DFT results

Compound & Space group & System & Theory & Remark & Result \\
\hline
RuPdGa$_2$ & P4/mmm & - & PBEsol & - & volume 13.7 Å³ per atom \\
C$_2$ZnN$_2$S$_2$ & P2$_1$/c & - & r2SCAN+D3(BJ) & - & volume 17.6 Å³ per atom \\
CMn2 & P-3m1 & - & mBEEF & - & volume 10.5 Å³ per atom \\
LiMgP & R-3m & - & r2SCAN+D3(BJ) & - & theoretical smallest direct gap 2.480 eV \\
LaY$_2$LuO$_6$ & P3m1 & - & r2SCAN & doubtful & hole mass (harmonic mean over directions) 1.435 m_e \\
Cd$_4$STe$_3$ & Pmn2$_1$ & - & SevenNet-l3i5 (machine-learned potential) & - & shear modulus (Hill average) 12.55 GPa; Young's modulus (Hill average) 33.87 GPa; highest zone-centre vibration of the computed cell 235.8 cm⁻¹; Poisson's ratio (Hill average) 0.349; longitudinal speed of sound in a polycrystal 3.189 km/s; transverse speed of sound in a polycrystal 1.534 km/s \\
Ta$_2$Pb & I4/mmm & - & r2SCAN+SOC & - & density of states within about 0.2 eV of the Fermi level 0.371 states/eV per atom; mean Fermi velocity 4.831 10⁵ m/s \\
RbKLi2Se2 & P4mm & +1.5% biaxial strain in the (110) plane & LDA & - & static dielectric constant 8.5 \\
VMg3Se4 & P-43m & - & mBEEF & - & theoretical band gap 0.00 eV \\
Mg$_3$HgZn$_2$S$_2$Se$_4$ & P1 & - & PBEsol & - & bulk modulus 56 GPa \\
Lu$_3$Ni$_2$O$_6$ & I4/mmm & - & PBEsol+SOC & - & density of states within about 0.4 eV of the Fermi level 0.290 states/eV per atom \\
Pd$_5$ZnAs & P4/mmm & - & AM05 & - & density of states within about 0.2 eV of the Fermi level 0.408 states/eV per atom \\